First-principles data

crystal & space group & functional & Sb quadrupolar coupling magnitude [MHz] & highest ν$_{NQR}$(Sb) [MHz] \\
\hline
monoclinic ZnZr$_2$Sb & P2$_1$/m, #11 & DFT (r2SCAN) & 68.4 & 19.9 \\